Simulation summary

MS-PBEl gives Cd3Hg2SSe4 in R3m, no. 160 (+1% axial strain in the [0001] direction) a volume per atom of 29 Å³ per atom. LDA predicts that Rb2ZnCl2Br2 in I4/mmm has a conduction-band effective mass of 0.44 m0. rVV10 predicts that MnGeBr4 in C2/m (remark: without LO-TO splitting) has a highest phonon wavenumber at q = 0 (without LO–TO splitting) of 189 cm⁻¹. GGA-PBEsol predicts that Al7P3As3Sb in Imm2, no. 44 has a formation energy of -0.4 eV per atom. r²SCAN gives Nb5In2Sn in I4/mmm, no. 139 a mass per unit volume of 8.847 g/cm^3, a ⟨dNN⟩ of 2.907 Å, a unit cell dimension a of 4.111 Å, a lattice parameter c of 18.05 Å and a Nb-site bond length averaged over the 12 nearest neighbours of 3.002 Å. r2SCAN+D3(BJ)-ATM predicts that Zr4Si2CN in P-3m1, no. 164 (in the Ti4Si2CN lattice) has an electronic density of states near the Fermi level (within about 0.2 eV) of 0.293 states/eV per atom. HSE06@PBE gives In2Ga2GeO8 in C2/m, no. 12 (-3% biaxial strain in (001), no Poisson relaxation) a calculated bandgap energy of 3.8 eV. GGA-PBEsol predicts that BaAl2ZrO6 in P21/c, no. 14 (under 2.5 GPa pressure) has a hole effective mass (harmonic mean over directions) of 1.405 m0. r²SCAN gives HfTiO4 in P-421m (+0.5% biaxial strain in the (001) plane) a volume per atom of 11 Å³ per atom. PET-OMAD-S (machine-learned potential) gives SrIn2CdCl6 in R3, no. 146 a C44 of 8.28 GPa, a Poisson's ratio νH in the Hill approximation of 0.383, an aggregate compressional wave velocity VP of 2.883 km/s, a vt (polycrystal) of 1.257 km/s and an elastic-constant Debye temperature TD of 136.6 K. sX-LDA predicts that C16H30Si2 in P-1 (at 1 GPa) has a calculated bandgap energy of 4.3 eV. BEEF-vdW gives TiPtNiCd in I-4m2, no. 119 a volume per atom of 16 Å³ per atom.